Relaxed structures from a DFT study of Ga on Si's site near the interface of amorphous SiO2 on amorphous InGaZnO4

They can include metastable forms and reference structures, such as a clean host or a free molecule. Learned potentials proposed many of the starting structures, and made any amorphous part.

A periodic cell (Ga21In20O150Si34Zn20, charge +1), relaxed in HSE06:
245
Lattice="11 0 0 0 11 0 0 0 26.3236" pbc="T T T"
O 6.33 4.391 0.084
Si 9.328 10.025 0.112
O 7.647 9.864 0.209
O 9.784 0.49 0.417
O 6.864 1.766 0.355
O 1.43 7.572 0.508
Zn 8.912 2.096 0.571
Zn 0.206 5.917 0.621
Ga 6.311 0.073 0.745
O 4.533 2.33 0.692
O 3.155 2.745 0.794
In 5.171 5.926 0.828
O 2.361 10.789 0.809
O 6.478 7.498 1.048
O 9.254 6.037 1.097
O 9.946 8.992 1.233
In 8.398 7.673 1.861
Ga 0.821 8.665 1.998
O 0.868 4.739 2.142
In 2.11 1.177 2.235
O 8.973 3.195 2.166
O 6.029 10.726 2.503
O 4.36 5.361 2.608
Zn 2.654 4.331 2.818
O 2.712 8.474 2.847
Zn 4.581 9.384 2.766
Ga 10.592 3.583 2.852
O 10.936 7.444 3.15
O 0.743 10.234 3.109
O 0.426 1.977 3.163
O 5.97 2.809 3.192
O 3.521 10.976 3.446
Zn 7.832 2.451 3.475
O 3.048 2.611 3.604
O 8.075 8.526 3.703
Ga 5.588 4.496 3.781
Zn 3.598 7.026 3.836
Zn 7.394 10.297 3.89
O 7.012 5.621 3.976
In 5.077 1.191 4.093
Zn 0.589 5.905 4.123
O 8.559 0.815 4.243
Ga 2.211 9.867 4.163
O 5.087 8.184 4.326
O 10.296 4.42 4.537
O 2.461 5.648 4.548
In 10.648 0.612 4.588
In 9.889 8.198 4.771
Zn 6.804 7.368 4.949
Ga 2.573 2.155 5.329
O 6.175 10.863 5.317
O 1.707 0.543 5.424
O 4.785 4.551 5.447
In 8.367 4.896 5.43
O 7.282 3.112 5.582
O 2.578 8.988 5.703
O 10.531 9.84 5.713
O 8.647 6.911 5.855
O 4.285 1.857 5.968
O 0.241 6.95 6.014
Zn 5.057 9.301 6.026
Ga 3.143 4.957 6.224
O 10.13 1.803 6.305
In 7.967 1.247 6.39
O 1.865 3.531 6.366
Zn 10.858 3.597 6.387
Ga 1.784 7.653 6.665
Ga 5.637 3.507 6.767
O 6.28 7.943 6.974
O 9.47 4.756 7.292
O 2.952 6.411 7.288
In 2.016 10.519 7.293
Ga 10.001 6.601 7.45
O 8.179 10.519 7.5
O 6.149 1.83 7.636
O 6.64 4.902 7.642
Zn 10.047 9.861 7.603
O 4.22 10.132 7.588
Ga 4.536 0.942 7.73
O 4.013 3.94 7.908
Ga 7.56 8.847 7.939
O 2.76 1.291 8.175
O 9.267 8.121 8.221
O 1.574 8.648 8.236
Zn 10.378 1.655 8.395
Zn 5.751 6.603 8.41
O 8.511 2.228 8.451
Ga 2.403 3.054 8.455
O 0.331 10.984 8.475
Ga 7.972 4.019 8.632
O 0.405 6.157 8.711
O 0.563 3.255 8.773
Ga 6.829 1.481 9.418
In 2.312 6.943 9.408
O 4.354 7.614 9.448
Ga 10.79 4.71 9.643
O 6.875 9.092 9.64
O 5.042 0.684 9.687
In 4.772 9.583 9.789
O 6.639 3.305 9.931
Zn 4.84 4.069 9.856
O 8.961 4.933 9.909
Zn 0.91 9.657 10.049
O 3.132 3.018 10.249
O 6.302 6.12 10.425
O 3.492 5.554 10.567
O 7.669 0.72 10.844
O 2.858 10.126 10.755
O 10.303 10.376 10.88
In 3.135 1.126 11.02
In 8.352 9.704 10.967
O 1.4 7.987 11.08
Ga 7.947 5.841 11.227
O 0.537 4.999 11.307
Ga 4.792 6.71 11.326
O 9.769 2.519 11.444
Zn 2.356 4.269 11.523
O 8.986 7.279 11.687
Ga 10.588 0.918 11.894
In 7.751 2.626 11.858
O 1.287 1.614 12.001
O 4.779 8.495 12.005
O 5.718 2.513 12.337
In 0.149 6.921 12.364
Zn 10.567 3.864 12.611
O 7.622 4.625 12.571
In 2.713 8.919 12.733
O 7.606 9.495 12.88
O 3.611 1.145 13.073
O 4.585 5.711 13.058
O 9.936 0.054 13.449
O 2.471 4.179 13.449
O 2.22 6.87 13.371
Si 5.126 1.546 13.528
Ga 5.778 9.197 13.506
O 5.941 0.143 13.629
Zn 8.531 7.887 13.56
O 10.295 5.512 13.678
O 10.426 8.397 13.705
O 1.385 10.145 13.73
Zn 7.913 0.186 13.924
In 5.98 4.224 13.891
Si 3.137 5.628 13.886
In 1.925 2.081 14.023
O 8.244 2.106 14.03
O 10.875 2.705 14.131
Si 10.862 9.886 14.155
O 6.634 7.729 14.365
O 4.102 9.232 14.465
O 5.135 2.543 14.767
Si 9.496 2.571 14.978
Si 9.783 5.473 15.211
O 8.661 6.659 15.378
O 9.116 4.045 15.539
O 6.383 5.29 15.52
O 3.435 5.643 15.469
Si 7.01 6.726 15.596
O 10.425 10.04 15.724
O 2.081 2.011 15.998
Si 4.083 9.7 16.036
O 9.781 1.577 16.213
O 0.015 5.725 16.201
O 5.424 10.581 16.232
O 7.935 10.83 16.34
O 2.788 10.536 16.464
Si 9.546 0.039 16.634
O 4.404 3.746 17.047
Si 3.598 5.119 16.999
O 6.665 7.405 17.01
O 4.234 8.449 17.023
Si 2.487 0.992 17.147
Si 6.553 0.206 17.175
O 6.324 1.793 17.354
O 2.104 4.944 17.612
Si 0.596 5.519 17.681
Si 5.268 7.507 17.824
Si 4.982 2.537 17.918
O 4.457 6.125 17.936
O 3.808 1.428 17.995
O 1.304 0.834 18.239
O 9.892 10.803 18.177
O 0.618 6.99 18.353
O 10.629 4.564 18.564
O 6.589 10.527 18.635
Si 10.94 0.682 19.06
O 10.188 2.084 19.321
O 5.742 8.112 19.253
O 5.407 3.118 19.378
O 2.636 8.231 19.544
Si 10.401 3.586 19.828
Si 1.271 7.388 19.758
Si 5.934 9.634 19.804
O 4.424 10.092 20.201
O 3.164 3.862 20.47
O 0.214 10.97 20.47
Si 4.759 3.866 20.638
O 1.619 6.051 20.588
O 0.264 8.329 20.598
O 0.683 3.602 20.793
O 9.152 4.043 20.772
O 5.179 5.426 20.787
Si 3.395 8.985 20.765
Si 1.894 4.571 21.143
O 6.815 9.744 21.141
Si 0.656 9.71 21.359
O 4.176 7.849 21.616
O 2.253 9.712 21.648
Si 5.082 6.56 21.932
O 5.143 3.087 21.999
O 6.605 6.991 22.207
Si 8.885 3.907 22.359
O 7.681 2.881 22.647
O 6.125 0.76 22.723
O 2.103 4.701 22.741
Si 6.82 10.301 22.671
O 10.897 9.754 22.766
Si 6.194 2.339 22.947
O 8.46 5.331 23.04
O 8.97 7.934 22.952
O 8.386 10.506 23.068
O 10.232 3.483 23.151
Si 7.842 6.821 23.189
O 4.45 5.899 23.28
Si 9.494 9.396 23.434
O 6.119 9.3 23.701
Si 3.035 5.37 23.874
O 5.759 2.682 24.484
O 2.243 6.647 24.516
Si 10.532 3.679 24.737
O 7.368 6.82 24.773
O 3.158 0.957 24.869
O 3.334 4.238 24.982
O 9.732 9.363 25.024
O 2.727 9.252 25.115
O 10.629 5.238 25.204
Ga 2.52 2.611 25.26
O 0.728 2.77 25.279
O 9.056 3.318 25.429
In 6.074 8.494 25.524
Si 2.59 7.735 25.656
In 8.397 5.264 25.752
Si 3.253 10.649 25.797
Si 5.825 2.871 26.064
O 4.134 7.361 26.132
O 4.859 10.281 26.221

A periodic cell (Ga41In40O300Si69Zn40, charge +1), relaxed in HSE06:
490
Lattice="11 11 0 -11 11 0 0 0 26.3236" pbc="T T T"
Si -1.623 10.035 0.072
Si 9.271 10.076 0.138
O -4.644 15.373 0.069
O -3.297 9.865 0.238
O 7.578 9.967 0.154
O -1.153 11.51 0.326
O -4.107 12.746 0.336
O 6.72 12.919 0.427
O 1.53 7.563 0.486
O 9.687 11.536 0.515
O 1.451 18.519 0.547
Zn -2.163 2.171 0.581
Zn 0.362 5.907 0.614
Zn -2.069 13.087 0.57
O 4.628 14.741 0.565
Zn 0.276 16.827 0.596
Ga 6.261 11.186 0.718
O -6.431 13.299 0.686
O -8.677 10.739 0.766
Ga -4.656 11.054 0.751
O 2.114 13.576 0.771
O -7.822 13.674 0.751
In -5.677 5.788 0.897
In 5.254 5.946 0.851
O 2.217 10.538 0.858
O -1.554 6.117 1.043
O 6.594 7.483 1.049
O -1.671 16.988 1.031
O -4.474 7.483 1.116
O -0.96 9.032 1.188
O -1.092 20.009 1.214
In -2.512 7.694 1.813
Ga 0.906 8.717 1.946
In -2.483 18.587 1.922
Zn 2.947 14.917 2.012
Ga 0.836 19.658 1.992
O -2.032 3.242 2.191
O 0.917 4.725 2.153
In 1.911 12.048 2.232
In -8.896 12.142 2.204
O -1.943 14.186 2.151
O 0.977 15.773 2.194
O -4.939 10.756 2.513
O 6.014 10.759 2.469
O 4.395 5.356 2.597
Zn -6.395 9.383 2.725
O 4.277 16.405 2.683
Ga -0.394 3.588 2.845
Zn 2.692 4.32 2.839
O -8.29 8.479 2.83
Zn 4.589 9.393 2.778
O 2.715 8.465 2.863
Ga -0.329 14.605 2.874
O 0.437 1.977 3.139
O 0.001 7.497 3.134
O 0.737 10.263 3.137
O -0.1 18.437 3.12
O 0.757 21.235 3.088
O -4.98 13.817 3.189
O 5.942 13.829 3.197
O 0.42 13.006 3.335
O 3.499 10.941 3.414
O -7.464 10.971 3.401
Zn -3.114 13.46 3.459
Zn 7.802 13.479 3.468
O 3.093 13.55 3.469
O -7.931 13.586 3.579
O -2.87 8.546 3.662
O 8.099 8.533 3.696
Zn 3.607 7.022 3.841
Zn 7.395 10.306 3.844
Ga -5.37 15.502 3.782
Ga 5.507 15.502 3.8
Zn 3.643 18.006 3.759
Zn -3.596 10.295 3.903
O -3.945 16.632 3.927
O -4.035 5.606 3.973
Zn 0.768 16.884 3.951
Zn 0.609 5.927 4.08
Ga -8.766 9.863 4.146
In -5.915 12.199 4.061
In 5.025 12.198 4.055
Ga 2.209 9.862 4.186
O 8.543 11.835 4.216
O -5.878 8.222 4.288
O 5.099 8.179 4.312
O -2.437 11.825 4.267
O -0.69 4.446 4.52
O 2.476 5.639 4.541
O -0.663 15.495 4.523
In -0.362 0.612 4.556
In -1.079 8.211 4.749
In -0.361 11.622 4.685
In -1.092 19.16 4.803
Zn -4.182 7.383 4.888
Zn 6.817 7.385 4.928
O 2.405 17.135 4.945
Ga 2.554 13.213 5.205
O -4.819 10.887 5.317
O 6.157 10.869 5.273
Ga -8.43 13.14 5.305
In -2.638 4.906 5.389
O -9.298 11.533 5.394
O 1.73 11.567 5.428
O -6.198 15.572 5.438
In -2.588 15.933 5.413
O 4.736 15.555 5.468
O 7.27 14.126 5.582
O -3.701 14.16 5.598
O -8.386 9.018 5.703
O 2.587 8.982 5.715
O -0.511 20.862 5.682
O -2.353 6.924 5.811
O -0.424 9.823 5.75
O -6.715 12.859 5.938
O 4.245 12.874 5.939
O -2.416 17.941 5.873
O 0.242 6.948 6.007
Zn -5.949 9.305 5.997
Zn 5.058 9.318 6.012
O 0.181 18.018 6.104
Ga 3.146 4.95 6.221
O -0.881 1.816 6.272
O 1.861 3.523 6.338
O -0.89 12.851 6.341
O 1.862 14.566 6.285
Ga 3.142 15.984 6.303
Zn -0.149 3.607 6.36
In 7.951 12.242 6.354
In -3.062 12.264 6.394
Zn -0.13 14.647 6.365
Ga 1.885 18.531 6.52
Ga 1.777 7.655 6.672
Ga -5.347 14.534 6.761
Ga 5.626 14.501 6.751
O -4.735 7.94 6.957
O 6.244 7.963 6.983
O -1.553 4.764 7.268
O 2.936 6.402 7.291
In -8.992 10.472 7.266
In 2 10.536 7.286
O -1.538 15.783 7.31
Ga -1.013 6.6 7.429
O 3.002 17.393 7.449
O -2.817 10.515 7.472
O 8.164 10.53 7.487
Ga -0.983 17.632 7.522
Zn -0.959 9.847 7.629
O -6.75 10.137 7.585
O 4.208 10.149 7.575
O 6.132 12.823 7.612
O -4.864 12.851 7.63
Zn -0.96 20.848 7.573
O -4.398 4.9 7.65
Ga -6.476 11.954 7.691
Ga 4.507 11.964 7.696
O -4.386 15.919 7.678
Ga -3.457 8.848 7.912
Ga 7.539 8.861 7.925
O -7.006 14.931 7.885
O 3.999 14.903 7.922
O -8.256 12.275 8.132
O -1.756 8.109 8.211
O 1.569 8.656 8.242
O 2.747 12.282 8.219
O 1.581 19.617 8.179
Zn -0.637 1.645 8.347
O -1.765 19.144 8.264
Ga 2.383 3.034 8.426
Zn -5.3 6.613 8.386
Zn 5.745 6.624 8.418
O -10.68 10.977 8.448
Zn -0.635 12.67 8.386
O 8.496 13.228 8.427
O 0.318 10.993 8.478
O -2.511 13.235 8.47
Ga 2.402 14.043 8.488
Ga -3.044 4.019 8.608
Ga -3.029 15.036 8.626
O 0.545 3.252 8.745
O 0.387 6.158 8.705
O 0.566 14.264 8.765
O 0.374 17.168 8.785
In 2.298 6.936 9.407
Ga -4.194 12.502 9.423
Ga 6.821 12.472 9.393
In 2.299 17.979 9.405
O -6.632 7.639 9.493
O 4.334 7.618 9.458
Ga -0.221 4.702 9.629
O -4.133 9.117 9.617
O 6.847 9.104 9.628
O -5.975 11.714 9.681
O 5.033 11.69 9.68
Ga -0.215 15.696 9.67
In -6.237 9.614 9.754
In 4.751 9.594 9.755
Zn -6.184 15.071 9.825
O -2.05 4.918 9.897
O -4.383 14.321 9.94
O 6.634 14.294 9.921
Zn 4.842 15.089 9.855
O -2.047 15.909 9.939
Zn 0.912 9.659 10.046
Zn 0.906 20.645 9.994
O -7.893 14.012 10.226
O 3.134 14.026 10.274
O -4.709 6.109 10.425
O -4.696 17.15 10.434
O 3.49 5.546 10.564
O 3.489 16.57 10.571
O -8.143 10.131 10.744
O 2.85 10.122 10.758
O 7.67 11.714 10.824
In -2.665 9.716 10.943
In 8.351 9.691 10.93
O -0.708 10.365 10.874
O 10.304 10.36 10.864
O -3.35 11.733 10.851
In -7.865 12.127 11.015
In 3.146 12.123 11.01
O 1.391 7.979 11.083
O 1.391 19.005 11.092
Ga -3.063 5.831 11.213
Ga -3.06 16.847 11.233
O 0.527 4.988 11.296
Ga -6.214 6.733 11.316
Ga 4.782 6.713 11.326
O 0.538 15.982 11.331
O -1.232 2.508 11.439
O -1.233 13.512 11.448
Zn 2.348 4.261 11.514
Zn 2.371 15.294 11.533
O -2.023 7.264 11.682
O -2.012 18.28 11.684
In 7.744 13.628 11.825
In -3.255 13.652 11.845
Ga -0.414 0.903 11.87
Ga -0.416 11.908 11.884
O 1.283 1.605 11.999
O -6.236 8.499 12.042
O 4.759 8.486 12.024
O 1.285 12.592 11.997
O 5.72 13.504 12.334
In 0.131 6.91 12.354
O -5.278 13.508 12.358
In 0.144 17.916 12.358
Zn -0.438 3.85 12.605
O -3.38 4.617 12.563
Zn -0.43 14.849 12.621
O -3.396 15.637 12.581
In -8.296 8.922 12.729
In 2.703 8.909 12.735
O 7.592 9.487 12.845
O -3.417 9.494 12.853
O 4.573 5.707 13.062
O -7.39 12.143 13.072
O 3.613 12.14 13.07
O 4.583 16.714 13.066
O 2.462 4.17 13.444
O 2.204 6.859 13.381
O -1.071 11.046 13.44
O 9.937 11.045 13.434
O 2.21 17.867 13.374
Zn -2.489 7.889 13.542
Ga -5.239 9.199 13.529
Ga 5.768 9.195 13.505
Si -5.879 12.545 13.545
Si 5.128 12.542 13.527
O 2.472 15.179 13.461
O 5.937 11.135 13.633
Zn -2.474 18.895 13.551
O -0.724 5.5 13.668
O -0.595 8.385 13.696
O -9.618 10.142 13.749
O 1.371 10.124 13.741
O -5.068 11.141 13.666
O -0.735 16.505 13.662
O -0.579 19.39 13.71
Zn -3.092 11.197 13.849
Zn 7.915 11.185 13.845
Si 3.125 5.618 13.889
In -5.034 15.226 13.898
In 5.979 15.225 13.882
Si 3.135 16.632 13.89
In 1.914 2.067 14.016
O -2.761 13.107 14.025
In 1.925 13.077 14.005
O 8.239 13.092 14.013
O -0.131 2.699 14.137
O -0.128 13.691 14.141
Si -0.156 9.872 14.152
Si -0.145 20.881 14.157
O 6.644 7.748 14.382
O -4.349 7.755 14.397
O -6.911 9.225 14.5
O 4.096 9.226 14.481
O -5.881 13.548 14.782
O 5.14 13.543 14.764
Si -1.518 2.557 14.971
Si -1.511 13.557 14.982
Si -1.231 5.454 15.202
Si -1.224 16.466 15.201
O -2.339 6.647 15.398
O -2.342 17.651 15.388
O -1.91 4.03 15.525
O -4.629 5.299 15.513
O 3.434 5.625 15.473
O -1.877 15.034 15.549
O -4.629 16.302 15.524
O 3.428 16.657 15.476
Si -3.988 6.727 15.613
Si -3.989 17.732 15.605
O -0.614 10.016 15.716
O -0.603 21.038 15.721
Si 4.076 9.702 16.047
O -8.908 12.996 15.99
O 2.094 13.006 15.977
Si -6.932 9.686 16.07
O -1.241 1.57 16.214
O 0.019 5.676 16.179
O 5.401 10.606 16.241
O -1.248 12.548 16.209
O 0.032 16.737 16.158
O -5.601 10.577 16.277
O -3.09 10.794 16.416
O 7.915 10.819 16.386
O -8.233 10.516 16.505
O 2.767 10.522 16.476
Si -1.48 11.011 16.643
Si 9.525 11.033 16.642
Si 3.605 5.122 17.009
O -4.341 7.39 17.036
O 6.675 7.409 17.026
O 4.246 8.463 17.048
O 4.385 14.739 17.041
Si 3.588 16.118 16.999
O -6.772 8.439 17.063
Si 2.478 11.991 17.133
O -6.596 14.744 17.078
Si -4.471 11.182 17.231
Si 6.531 11.216 17.192
Si -8.526 11.987 17.155
O -4.688 12.773 17.397
O 6.313 12.806 17.37
O 2.108 4.967 17.624
O 2.09 15.945 17.609
Si 0.59 16.542 17.647
Si 0.584 5.495 17.667
Si 5.28 7.515 17.841
O 4.47 6.131 17.942
Si -5.738 7.487 17.853
Si -6.031 13.525 17.944
Si 4.96 13.536 17.92
O -7.211 12.424 18.015
O 3.796 12.418 17.99
O 4.45 17.106 17.951
O -1.089 10.77 18.177
O 9.892 10.794 18.183
O -9.719 11.869 18.24
O 1.286 11.875 18.218
O 0.547 6.969 18.331
O 0.619 18.023 18.305
O -0.361 4.513 18.545
O -0.412 15.596 18.503
O -4.472 10.509 18.7
O 6.531 10.549 18.661
Si -0.077 11.71 19.034
Si -0.07 0.674 19.072
O -0.886 13.093 19.23
O -5.267 8.068 19.294
O 5.75 8.12 19.276
O -0.844 2.058 19.371
O -5.615 14.092 19.412
O 5.346 14.111 19.391
O 2.577 8.167 19.541
O 2.649 19.182 19.597
Si 1.166 7.397 19.741
Si -0.672 14.595 19.741
Si 1.255 18.372 19.733
Si -0.588 3.569 19.835
Si 5.878 9.654 19.826
Si -5.079 9.582 19.869
O 4.343 10.051 20.186
O -6.58 9.999 20.332
O 3.166 4.056 20.388
O 0.174 8.411 20.509
O -10.759 10.939 20.462
O 0.23 11.052 20.466
O 1.565 16.988 20.487
O 1.42 6.083 20.64
O 3.106 14.788 20.562
Si -6.26 14.889 20.641
O 0.253 19.301 20.597
O 0.605 14.562 20.711
Si 4.707 14.815 20.678
O -1.93 15.067 20.666
O 0.723 3.561 20.767
O -1.814 4.089 20.78
O 5.308 5.399 20.814
Si 3.341 8.923 20.756
O 5.111 16.378 20.837
Si -7.62 8.89 20.864
Si 1.86 4.617 21.129
Si 1.798 15.533 21.11
O -4.183 9.682 21.198
O 6.713 9.837 21.184
Si 0.612 9.748 21.32
Si 0.647 20.68 21.367
O 4.138 7.786 21.596
O 2.202 9.656 21.64
O -8.77 9.648 21.707
O -6.922 7.723 21.756
Si 5.114 6.55 21.932
O 5.139 14.03 22.012
O -6.026 14.056 22.013
Si -6.033 6.415 22.063
O 6.603 7.076 22.223
Si -2.218 14.925 22.248
Si -2.078 3.954 22.37
O -4.529 6.868 22.394
O -3.461 13.946 22.517
O 2.126 4.709 22.717
O -0.158 9.797 22.719
Si -4.22 10.304 22.709
Si 6.792 10.352 22.727
O -4.934 11.757 22.677
O 7.688 13.964 22.652
O 1.859 15.755 22.703
O -2.116 8.012 22.823
O -0.118 20.757 22.767
O 6.148 11.822 22.908
Si -4.901 13.336 22.908
O 8.378 10.522 23.04
Si 6.214 13.418 23.028
O -0.894 14.429 23.027
O -2.555 16.353 22.963
O -2.018 18.949 22.991
O -0.721 3.492 23.115
O -2.453 5.396 23.069
O -2.659 10.57 23.103
Si -3.165 6.859 23.212
Si -3.155 17.84 23.188
O 4.504 5.849 23.268
O 4.297 16.62 23.338
Si -1.556 9.433 23.395
Si -1.519 20.428 23.448
O 6.112 9.326 23.748
O -4.9 9.331 23.777
Si 3.085 5.32 23.858
Si 2.843 16.14 23.905
O 2.346 6.617 24.518
O -5.242 13.658 24.472
O 5.797 13.882 24.527
Si -0.542 14.547 24.6
Si -0.35 3.592 24.7
O 2.249 17.421 24.713
O -3.473 6.939 24.814
O -7.745 11.836 24.85
O 2.891 14.804 24.837
O -3.605 17.791 24.774
O 3.371 4.159 24.933
O 0.637 13.495 24.926
O -1.281 9.341 24.977
O -1.296 20.456 25.037
O 0.824 2.613 25.147
O -8.2 9.113 25.146
O 2.767 9.248 25.051
O 2.913 12.051 25.119
O -0.158 5.146 25.189
Ga -8.391 13.501 25.205
O -0.294 16.041 25.189
O -1.999 14.239 25.343
O -1.801 3.282 25.411
Si 2.17 13.48 25.474
Si 2.674 7.731 25.631
In -4.9 8.433 25.582
In 6.142 8.519 25.566
In -2.338 5.331 25.664
In -2.576 16.211 25.725
Si 2.666 18.607 25.739
Si -7.719 10.545 25.807
Si 3.154 10.612 25.872
O 4.226 7.404 26.136
Si -5.152 13.851 26.053
Si 5.941 14.224 26.097
O -6.791 7.243 26.191
O 4.774 10.413 26.236
O -4.159 4.58 26.318
O -6.128 10.198 26.315
